First-principles data

According to r2SCAN+rVV10, Zn(IO3)2·2H2O [P-1] has a shear modulus of elasticity of 22.4 GPa, a Young's modulus of elasticity of 55.8 GPa, a Poisson's coefficient ν of 0.25, a crystal density of 4.45 g/cm3, a modulus of hydrostatic compression of 34.2 GPa and a universal elastic anisotropy index of 1.2. Measurements on Zn(IO3)2(H2O)2 (phase not stated) find a density of 4.22 g/cm³ (single crystal).
At the DFT-r2SCAN level, Ti5Mn4Al [P4/mmm] shows a shear modulus of elasticity of 61.3 GPa, a Young's modulus of elasticity of 154 GPa, a Poisson's coefficient ν of 0.26, a crystal density of 5.73 g/cm3, a modulus of hydrostatic compression of 105 GPa and a universal elastic anisotropy index of 0.15.
At the r2SCAN+rVV10 level, Sb4Te3 [R-3m] shows a shear modulus of elasticity of 22.0 GPa, a Young's modulus of elasticity of 54.4 GPa, a Poisson's coefficient ν of 0.23, a crystal density of 6.41 g/cm3, a modulus of hydrostatic compression of 30.9 GPa and a universal elastic anisotropy index of 2.3.
At the DFT-r2SCAN level, CaMn2AsN [Cmcm] shows a shear modulus of elasticity of 52.9 GPa, a Young's modulus of elasticity of 128 GPa, a Poisson's coefficient ν of 0.21, a crystal density of 4.98 g/cm3, a modulus of hydrostatic compression of 72.6 GPa and a universal elastic anisotropy index of 0.24.
At the DFT-r2SCAN level, BaZnCr2O8 [R-3] shows a shear modulus of elasticity of 31.5 GPa, a Young's modulus of elasticity of 79.6 GPa, a Poisson's coefficient ν of 0.26, a crystal density of 4.51 g/cm3, a modulus of hydrostatic compression of 54.3 GPa and a universal elastic anisotropy index of 0.78.
According to DFT-r2SCAN, intermetallic Ni2Pd3Pt [C2/m] has a shear modulus of elasticity of 69.5 GPa, a Young's modulus of elasticity of 186 GPa, a Poisson's coefficient ν of 0.34, a crystal density of 12.7 g/cm3, a modulus of hydrostatic compression of 189 GPa and a universal elastic anisotropy index of 0.84.
According to DFT-r2SCAN, intermetallic YRh4Sn6 [I-42m] has a shear modulus of elasticity of 54.5 GPa, a Young's modulus of elasticity of 142 GPa, a Poisson's coefficient ν of 0.30, a crystal density of 8.66 g/cm3, a modulus of hydrostatic compression of 120 GPa and a universal elastic anisotropy index of 0.25.
According to DFT-r2SCAN, La2Ir4ZnSb3 (lanthanum iridium zinc antimonide) [P-4m2] has a shear modulus of elasticity of 48.0 GPa, a Young's modulus of elasticity of 130 GPa, a Poisson's coefficient ν of 0.35, a crystal density of 11.7 g/cm3, a modulus of hydrostatic compression of 144 GPa and a universal elastic anisotropy index of 0.25.
According to DFT-r2SCAN, intermetallic CrRuZn [I4mm] has a shear modulus of elasticity of 86.9 GPa, a Young's modulus of elasticity of 223 GPa, a Poisson's coefficient ν of 0.28, a crystal density of 9.02 g/cm3, a modulus of hydrostatic compression of 170 GPa and a universal elastic anisotropy index of 2.1.
According to DFT-r2SCAN, intermetallic Ho3Al2 [P4_2/mnm] has a shear modulus of elasticity of 41.6 GPa, a Young's modulus of elasticity of 103 GPa, a Poisson's coefficient ν of 0.23, a crystal density of 7.23 g/cm3, a modulus of hydrostatic compression of 64.5 GPa and a universal elastic anisotropy index of 0.17. Experimentally, Ho3Al2 (phase not stated) has a density of 7.232 g/cm³ (X-ray density).
At the DFT-r2SCAN level, Ca3Si (calcium silicide) [Pnma] shows a shear modulus of elasticity of 17.7 GPa, a Young's modulus of elasticity of 43.4 GPa, a Poisson's coefficient ν of 0.23, a crystal density of 1.94 g/cm3, a modulus of hydrostatic compression of 26.8 GPa and a universal elastic anisotropy index of 0.83.
According to DFT-r2SCAN, intermetallic Ti2Ir3Ga2 [R-3m] has a shear modulus of elasticity of 58.7 GPa, a Young's modulus of elasticity of 161 GPa, a Poisson's coefficient ν of 0.37, a crystal density of 12.3 g/cm3, a modulus of hydrostatic compression of 200 GPa and a universal elastic anisotropy index of 1.7.
According to DFT-r2SCAN, intermetallic YRu2Zn3 [P6/mmm] has a shear modulus of elasticity of 47.4 GPa, a Young's modulus of elasticity of 127 GPa, a Poisson's coefficient ν of 0.34, a crystal density of 8.23 g/cm3, a modulus of hydrostatic compression of 135 GPa and a universal elastic anisotropy index of 0.73.
According to DFT-r2SCAN, intermetallic Ti5ZnGa4 [P4/mmm] has a shear modulus of elasticity of 76.4 GPa, a Young's modulus of elasticity of 190 GPa, a Poisson's coefficient ν of 0.24, a crystal density of 6.27 g/cm3, a modulus of hydrostatic compression of 124 GPa and a universal elastic anisotropy index of 0.74.
According to DFT-r2SCAN, TlNbB2O6 [Pna2_1] has a shear modulus of elasticity of 26.2 GPa, a Young's modulus of elasticity of 63.9 GPa, a Poisson's coefficient ν of 0.22, a crystal density of 5.03 g/cm3, a modulus of hydrostatic compression of 37.8 GPa and a universal elastic anisotropy index of 1.8.
According to DFT-r2SCAN, intermetallic NbRh2Al3 [P4/mmm] has a shear modulus of elasticity of 97.4 GPa, a Young's modulus of elasticity of 249 GPa, a Poisson's coefficient ν of 0.28, a crystal density of 7.32 g/cm3, a modulus of hydrostatic compression of 187 GPa and a universal elastic anisotropy index of 0.32.
At the DFT-r2SCAN level, TbHg3 [P63/mmc] shows a shear modulus of elasticity of 19.6 GPa, a Young's modulus of elasticity of 53.9 GPa, a Poisson's coefficient ν of 0.37, a crystal density of 13.5 g/cm3, a modulus of hydrostatic compression of 70.6 GPa and a universal elastic anisotropy index of 0.41.
According to DFT-r2SCAN, Mg2SnGeP4 [I-4] has a shear modulus of elasticity of 32.2 GPa, a Young's modulus of elasticity of 83.3 GPa, a Poisson's coefficient ν of 0.29, a crystal density of 3.21 g/cm3, a modulus of hydrostatic compression of 66.9 GPa and a universal elastic anisotropy index of 0.78.
At the r2SCAN+rVV10 level, TlCuTiTe3 (thallium copper titanium telluride) [P2_1/m] shows a shear modulus of elasticity of 17.3 GPa, a Young's modulus of elasticity of 44.8 GPa, a Poisson's coefficient ν of 0.29, a crystal density of 7.16 g/cm3, a modulus of hydrostatic compression of 34.8 GPa and a universal elastic anisotropy index of 1.7.
According to r2SCAN+rVV10, C14H38N4NiO10 [P-1] has a shear modulus of elasticity of 6.1 GPa, a Young's modulus of elasticity of 16.5 GPa, a Poisson's coefficient ν of 0.35, a crystal density of 1.54 g/cm3, a modulus of hydrostatic compression of 17.5 GPa and a universal elastic anisotropy index of 3.3.
At the DFT-r2SCAN level, Sr8InGa2 [C2/m] shows a shear modulus of elasticity of 12.3 GPa, a Young's modulus of elasticity of 30.4 GPa, a Poisson's coefficient ν of 0.24, a crystal density of 3.66 g/cm3, a modulus of hydrostatic compression of 19.0 GPa and a universal elastic anisotropy index of 0.82.
According to DFT-r2SCAN, intermetallic Ta5Fe [P4/mmm] has a shear modulus of elasticity of 68.5 GPa, a Young's modulus of elasticity of 184 GPa, a Poisson's coefficient ν of 0.35, a crystal density of 15.8 g/cm3, a modulus of hydrostatic compression of 200 GPa and a universal elastic anisotropy index of 0.05.
At the DFT-r2SCAN level, B8O [Pm] shows a shear modulus of elasticity of 199 GPa, a Young's modulus of elasticity of 457 GPa, a Poisson's coefficient ν of 0.15, a crystal density of 2.57 g/cm3, a modulus of hydrostatic compression of 216 GPa and a universal elastic anisotropy index of 0.13.
At the DFT-r2SCAN level, BaSr2PtO6 (barium strontium platinum oxide) [P2_1/c] shows a shear modulus of elasticity of 33.5 GPa, a Young's modulus of elasticity of 89.8 GPa, a Poisson's coefficient ν of 0.34, a crystal density of 6.39 g/cm3, a modulus of hydrostatic compression of 92.6 GPa and a universal elastic anisotropy index of 0.48.
According to DFT-r2SCAN, Ba3YB9O18 [P6_3/m] has a shear modulus of elasticity of 30.8 GPa, a Young's modulus of elasticity of 78.4 GPa, a Poisson's coefficient ν of 0.27, a crystal density of 3.87 g/cm3, a modulus of hydrostatic compression of 48.9 GPa and a universal elastic anisotropy index of 1.8. Experimentally, it has a density of 3.89 g/cm³ (calculated from X-ray cell).
At the DFT-r2SCAN level, half-Heusler NiZnSb shows a shear modulus of elasticity of 41.2 GPa, a Young's modulus of elasticity of 110 GPa, a Poisson's coefficient ν of 0.34, a crystal density of 8.03 g/cm3, a modulus of hydrostatic compression of 112 GPa and a universal elastic anisotropy index of 0.09.
At the DFT-r2SCAN level, intermetallic Sr2PdIn2Sn4 [I4/mmm] shows a shear modulus of elasticity of 12.2 GPa, a Young's modulus of elasticity of 34.0 GPa, a Poisson's coefficient ν of 0.39, a crystal density of 6.67 g/cm3, a modulus of hydrostatic compression of 51.5 GPa and a universal elastic anisotropy index of 0.91.
At the DFT-r2SCAN level, MnRu2As (manganese ruthenium arsenide) [Fm-3m] shows a shear modulus of elasticity of 93.9 GPa, a Young's modulus of elasticity of 247 GPa, a Poisson's coefficient ν of 0.32, a crystal density of 10.2 g/cm3, a modulus of hydrostatic compression of 224 GPa and a universal elastic anisotropy index of 0.00.
According to DFT-r2SCAN, thio-LISICON Li4GeS4 has a shear modulus of elasticity of 17.7 GPa, a Young's modulus of elasticity of 45.5 GPa, a Poisson's coefficient ν of 0.28, a crystal density of 2.26 g/cm3, a modulus of hydrostatic compression of 34.7 GPa and a universal elastic anisotropy index of 0.22. In the lab, Li4GeS4 (Pnma) shows a density of 2.255 g/cm³ (orthorhombic, calculated from X-ray cell).
At the DFT-r2SCAN level, Nb4SiBi2 [I4/mcm] shows a shear modulus of elasticity of 72.3 GPa, a Young's modulus of elasticity of 181 GPa, a Poisson's coefficient ν of 0.25, a crystal density of 9.70 g/cm3, a modulus of hydrostatic compression of 117 GPa and a universal elastic anisotropy index of 0.14.
At the DFT-r2SCAN level, intermetallic Mg3PdCu [Cmcm] shows a shear modulus of elasticity of 34.1 GPa, a Young's modulus of elasticity of 87.7 GPa, a Poisson's coefficient ν of 0.29, a crystal density of 4.79 g/cm3, a modulus of hydrostatic compression of 67.1 GPa and a universal elastic anisotropy index of 2.8.
According to DFT-r2SCAN, intermetallic CaIr2Ga3 [Cmcm] has a shear modulus of elasticity of 47.3 GPa, a Young's modulus of elasticity of 123 GPa, a Poisson's coefficient ν of 0.31, a crystal density of 9.81 g/cm3, a modulus of hydrostatic compression of 100 GPa and a universal elastic anisotropy index of 0.89.